Formula; Case; Method; Remark; Result
bare Al(111) slab; "surface Al atom (bonded to 8 Al, and to O of the adsorbate; level with the adsorbate-free surface's top heavy atom; one of 2 alike) beside reacted dicobalt hexacarbonyl tert-butylacetylene (rearranged), coverage = 0.91/nm2"; r2SCAN ΔSCF on r2SCAN+rVV10 geometries; "its lab check passed, but had no case like this; other products may be lower"; "Al 2p3/2 binding energy (referenced to the Fermi level, calibrated to one measured line) 73.09 eV; binding energy offset of the aluminum 2p3/2 photoemission peak from the substrate's own peak 0.44 eV; initial-state contribution to the Al 2p3/2 core-level shift relative to the substrate peak 0.35 eV; final-state relaxation term in BE(Al 2p3/2) − BE(substrate Al 2p3/2) 0.09 eV"
hydroxylated hexagonal La₂O₃(0001) (10.0 OH/nm²); "Al atom (in AlCl2; bonded to 2 Cl, and to 2 O of the surface) of the adsorbed product of the step O-H* + AlCl3 → O-AlCl2* + HCl, coverage = 0.83/nm2"; PBEsol ΔSCF on r2SCAN+rVV10 geometries; "its lab check passed, but had no case like this; one of several forms of this termination; the surface is metastable, as it has a lower form; its calibration, in a metal, may not carry over; the product may have lower forms; a little less sure, as it converged slowly"; Al 2p3/2 BE (vs. E_vac of the adsorbate-free surface, one-point calibration to experiment) 77.64 eV